Ba2TbSbO6 (Fm-3m, #225) | r²SCAN | total magnetic moment per atom: 0.60 μB/atom
Ni6AgCu (P-1, #2) | N12 | total magnetic moment per atom: 0.32 μB/atom
FePd3Cu (Cmcm), (100) surface, 3.9 Å film | LDA+SOC | total magnetic moment per atom: 0.86 μB/atom
(100)-oriented SrFeRhAs2 surface (I-4m2, #119), 4.0-Å-thick slab | GGA-PBEsol | total magnetic moment per atom: 0.49 μB/atom
(100)-oriented Rb2RuCl5Br surface (I4mm, #107), 10.6-Å-thick slab | r²SCAN | total magnetic moment per atom: 0.22 μB/atom
Ti4NiGe3 (I4/mcm, #140) | HISS | total magnetic moment per atom: 0.52 μB/atom
Ru2Co5, (0001)-oriented film, approx. thickness: 14 Å, orientation: {111} (parent cubic basis), substitution: Ir for outermost Ru | HSE | total magnetic moment per atom: 1.59 μB/atom
(100)-oriented EuGa4 surface (I4/mmm, #139), 4.3-Å-thick slab | HISS | total magnetic moment per atom: 1.50 μB/atom
(110)-oriented FeNi5 surface (P4/mmm, #123), 6.9-Å-thick slab | r²SCAN | total magnetic moment per atom: 1.15 μB/atom
(110)-oriented CoNi3Cu2 surface (P4mm, #99), 5.2-Å-thick slab | r2SCAN+rVV10 | total magnetic moment per atom: 0.70 μB/atom
CoPtNi2Al2 (P4mm) | r²SCAN | total magnetic moment per atom: 0.30 μB/atom
Ba4Ag4ZnCoO4Se4 (Cmmm, #65) | HSE | total magnetic moment per atom: 0.17 μB/atom
(311)-oriented γ′-Ni3Al surface (Pm-3m, #221), 5.3-Å-thick slab | GGA-PBEsol | total magnetic moment per atom: 0.18 μB/atom
BaSrRu2O6 (Imm2) | GGA-PBEsol | total magnetic moment per atom: 0.33 μB/atom
YMn2Si2 (I4/mmm, #139) | HSE12 | total magnetic moment per atom: 1.41 μB/atom
WMnNi2 (I4/mmm, #139) | r²SCAN | total magnetic moment per atom: 0.56 μB/atom
(100)-oriented orthorhombic ErMnO3 surface, 8.2-Å-thick slab | GGA-PBEsol (remark: doubtful) | total magnetic moment per atom: 0.93 μB/atom
ErSnGe (Cmcm) | HSE | total magnetic moment per atom: 1.01 μB/atom
Zr3VS8 (R-3m, #166), two-dimensional crystal, 1-layer-thick film | rVV10 | total magnetic moment per atom: 0.08 μB/atom
FePd5 (Cmmm) | SOGGA | total magnetic moment per atom: 0.81 μB/atom
CaMgS2, (001)-oriented film, ~8 Å thick, indexed on the ordered crystal's axes, outermost Mg replaced by Mn | HSE | total magnetic moment per atom: 0.83 μB/atom
(111)-oriented Fe3Sn surface (Pm-3m, #221), 4.3-Å-thick slab | LDA | total magnetic moment per atom: 1.80 μB/atom
(001)-oriented LiCrGe2O6 surface (C2/c, #15), 5.1-Å-thick slab | HISS | total magnetic moment per atom: 0.30 μB/atom
NiCu, (001)-oriented film, ~8 Å slab cut parallel to {10-11} of the hexagonal parent structure, with Ag occupying the outermost Cu sites | GGA-PBEsol | total magnetic moment per atom: 0.14 μB/atom
Fe4Pt4Pd2Mn5Ni (P2/m, #10) | GGA-PBEsol (remark: not the ground state) | total magnetic moment per atom: 1.85 μB/atom
(10-10)-oriented IrRh2CoAl4 surface (R-3m, #166), 4.8-Å-thick slab | r2SCAN+rVV10 | total magnetic moment per atom: 0.18 μB/atom
Fe2Ir3RhPt3 (Cm, #8) | TM (remark: not the ground state) | total magnetic moment per atom: 0.70 μB/atom
(100)-oriented CrBO4 surface (I-4, #82), 4.6-Å-thick slab | WC | total magnetic moment per atom: 0.17 μB/atom
ScMnPt2 (I4/mmm, #139) | TM | total magnetic moment per atom: 1.09 μB/atom
MgNi5 (Cmmm, #65) | r²SCAN | total magnetic moment per atom: 0.45 μB/atom
Mn5B2Ga (I4/mcm, #140) | r²SCAN | total magnetic moment per atom: 1.29 μB/atom
LiFeAl2O6 (C2/m), (010) surface, 8.4 Å film | HSE (remark: not the ground state) | total magnetic moment per atom: 0.30 μB/atom